Simulation summary

oxygen vacancy near the SiO2/Si(110) interface, a-SiO2 side, 4.3 Å from interface 1, site with 2 Si nearest neighbors by r2SCAN (remark: one site in one model; one charge is only metastable; the same calculation in HSE06 missed its lab check) => (+2/+1) charge transition level above the Si VBM -0.63 eV, (+2/0) charge transition level above the Si VBM -1.64 eV, (+1/0) charge transition level above the Si VBM -2.64 eV
trivalent silicon center (three Si-Si back bonds) plus added oxygen near the (001) Si/HfSiO4 boundary, bottom interface Si(001)/HfSiO4, no. 2, 0.6 Å on the Si side by TASK (remark: one site in one model; one charge is only metastable; a lower structure may be missing; the passivant also bonds to other atoms; the defect moves or rebonds away from this site; includes a wider rearrangement of the stack; its rebonding leaves an atom further out short of a bond; the same calculation in HSE06 missed its lab check) => (+1/-1) charge transition level above the Si VBM -0.55 eV